crystal & case & functional & remark & C-13 Fermi contact hyperfine constant A$_{iso}$ of the most spin-polarized atom, charge state 0 [MHz] \\
\hline
interstitial C near the interface of SiO2 on the polar faces of 4H-SiC & 4.2 Å into the 4H-SiC from interface 1, the Si face, (0001), of 4H-SiC against SiO2, bonded to 1 C + 2 Si at charge +2, bonded to 1 C + 3 Si at charge -2 & HSE06 & one site in one model; this method missed its lab check & 15.9 \\